Simulation summary

Formula & Space group & Functional & Result \\
\hline
Cu₂K₂SeS & Amm2 & r²SCAN+rVV10 shifted to the HSE06 gap & refractive index at long wavelengths 2.09; electronic permittivity 4.36; refractive index at 589 nm 2.29; birefringence at long wavelengths 0.523; birefringence at 589 nm 0.871; onset of direct absorption at 1 per μm 2.63 eV \\
AlBiSr₂O₆ & I4/m & r2SCAN & energy above hull 23 meV/atom; cohesive energy 5.13 eV/atom; density 6.73 g/cm³; formation energy with spin-orbit coupling -2.436 eV/atom \\